Computed values

compound; space group; system; theory; remark; result
CoNiAs2; P-3m1, #164; -; DFT-LDA; -; calculated band-gap energy 0.00 eV
Zr2FeCo3; R-3m, #166; Na at the Zr position, Na doping level: 12.5%; GGA-PBE; -; "cell length a 4.980 Å; length of lattice vector c 11.73 Å; average nearest-neighbor distance at the 16-coordinate dopant site 2.919 Å; relative change in mean atomic volume 0.218 %"
InAlSb2; P3m1, #156; neutral In vacancy (site 1 of 3), calculated in a cell of 36 atoms; GGA-PBEsol; doubtful: the moment doesn't fit the electron count, so bands are partly filled on this k-mesh; "total spin magnetic moment of the cell 0.529 μB; maximum atom-resolved spin moment 0.035 μB"
4H-Ge; -; (0001) slab, slab thickness 6.6 Å, H-passivated; GGA-PBEsol; -; electron affinity 3.89 eV
Ti3CrN4; P4/mmm; B substituting for N (next to 6 Ti), 1 in 16; PET-OMat-S (machine-learned potential); -; ΔE_sub 2.61 eV
Ti5Te4; I4/m, #87; neutral Te vacancy, 27-atom supercell, Te-rich conditions; PET-OMat-S (machine-learned potential); -; formation energy E_f 3.61 eV
YScAlN3; P1; neutral Y vacancy (site 2 of 2), 24-atom cell; revTPSS; doubtful; "total spin magnetic moment of the cell 0.091 μB; maximum atom-resolved spin moment 0.369 μB"
SnSiO4; P-42_1m, #113; In at the Sn position, on 1 of 4 sublattice sites; r²SCAN; -; ΔE_sub 1.91 eV
InGa4AlN6; Cm, #8; (010) slab, d_slab = 9.8 Å; r²SCAN; -; surface energy 1.84 J/m²
TiTaNb2N4; P3m1, #156; neutral Ta vacancy, calculated in a cell of 32 atoms; r²SCAN; -; electronic density of states near the Fermi level (within about 0.4 eV) 0.346 states/eV per atom
HfZr3Sn4Te16; -; two-dimensional crystal; r²SCAN; doubtful: it includes the strain energy of another functional's geometry; E_form -0.51 eV/atom
W2MoN3; P-6m2; -; GGA-PBEsol; -; "cell length a 2.848 Å; length of lattice vector c 8.595 Å"